First-principles data

SrCoN (space group Cmcm) | r2SCAN meta-GGA | stabilization energy of the best altermagnetic state over the best non-altermagnetic state: -29.5 meV per magnetic atom
SrV2O4 (space group I41/amd) | r2SCAN+U | stabilization energy of the best altermagnetic state over the best non-altermagnetic state: -13.9 meV per magnetic atom
FeMoO4 (space group P-1) | r2SCAN+U | stabilization energy of the best altermagnetic state over the best non-altermagnetic state: -15.1 meV per magnetic atom
TaMo2O6 (space group P-421m) | r2SCAN+U | stabilization energy of the best altermagnetic state over the best non-altermagnetic state: -59.3 meV per magnetic atom
Fe2SiO4 (space group R3m) | r2SCAN meta-GGA | stabilization energy of the best altermagnetic state over the best non-altermagnetic state: -76.2 meV per magnetic atom
Li2CoO3 (space group Fddd) | r2SCAN+U | stabilization energy of the best altermagnetic state over the best non-altermagnetic state: -4.7 meV per magnetic atom
CuMnBO3 (space group P1) | r2SCAN+U | stabilization energy of the best altermagnetic state over the best non-altermagnetic state: -0.9 meV per magnetic atom
CuO (space group C2/c) | r2SCAN+U | stabilization energy of the best altermagnetic state over the best non-altermagnetic state: 1.6 meV per magnetic atom | avg. altermagnetic splitting ΔE_avg: 0.077 eV | maximal altermagnetic spin-splitting energy: 0.43 eV
MgMn2SbN (space group P4/mmm) | r2SCAN meta-GGA | stabilization energy of the best altermagnetic state over the best non-altermagnetic state: -70.1 meV per magnetic atom
SrCe2Se4 (space group I-42d) | r2SCAN meta-GGA | stabilization energy of the best altermagnetic state over the best non-altermagnetic state: -16.0 meV per magnetic atom
Y2MnNi2 (space group Cmce) | r2SCAN meta-GGA | stabilization energy of the best altermagnetic state over the best non-altermagnetic state: -7.4 meV per magnetic atom
FeRu (space group P63/mmc) | r2SCAN meta-GGA | stabilization energy of the best altermagnetic state over the best non-altermagnetic state: -41.7 meV per magnetic atom
Y2MnNi (space group Pmc21) | r2SCAN meta-GGA | stabilization energy of the best altermagnetic state over the best non-altermagnetic state: -112.7 meV per magnetic atom
GdCo (space group I41/amd) | r2SCAN meta-GGA | stabilization energy of the best altermagnetic state over the best non-altermagnetic state: -27.1 meV per magnetic atom
Sn2MoO6 (space group Cc) | r2SCAN+U | stabilization energy of the best altermagnetic state over the best non-altermagnetic state: -4.3 meV per magnetic atom
MnFeAs (space group Cmc21) | r2SCAN meta-GGA | stabilization energy of the best altermagnetic state over the best non-altermagnetic state: 0.0 meV per magnetic atom